Computed values

Cs2Ag2HgAs2 [C2/m, no. 12] (NSP calculation) was studied in r2SCAN+rVV10, where its computed minimum direct band gap equals 1.78 eV.
Within HSE06+D3, ScHf(CN2)2N [P-1, no. 2] is found to have a magnetic moment per atom of 0.0 Bohr magnetons per atom.
Within r2SCAN, Li2SrCr2Se5 [P21/m] (remark: the magnetic order is undecided) is found to have a magnetic moment per atom of 0.6 Bohr magnetons per atom.
Within r2SCAN, AgZn5C3 [Pmc2_1, no. 26] is found to have a ΔEf of 0.0 eV atom⁻¹.
Within LDA, HfMnZn2 [P21/m] (compare: mixture) is found to have a LDA equilibrium volume of 13.96 Å^3/atom, a LDA formation energy of -0.216 eV atom⁻¹ and a maximum local magnetic moment (LDA) of 0.00 μB.
cobalt monoxide [Ama2, no. 40] was studied in r2SCAN+U, where its computed E_gap equals 2.0 eV.
VRu3Ge2 [P-3m1] was studied in r2SCAN, where its computed E_gap equals 0.0 eV.
Within r2SCAN+U, MgBe4O5 [Cmc21] is found to have a magnetic moment per atom of 0.0 Bohr magnetons per atom.
the (100) AlClF4 surface [P2_1/c, no. 14] was studied in r2SCAN, where its surface energy per unit area equals 0.3 J/m².
Ni3Pt2O7 [P-1] was studied in r2SCAN, where its density ρ equals 8.52 g cm⁻³, its E_hull (compound itself excluded from the hull) equals 159 meV per atom and its cohesive energy per atom equals 4.53 eV atom⁻¹.
Fe2SnGe [P21] was studied in r2SCAN, where its magnetic moment per atom equals 0.0 Bohr magnetons per atom.
Within r2SCAN+U, Cr3V5O12 [I213] is found to have a computed minimum direct band gap of 0.69 eV.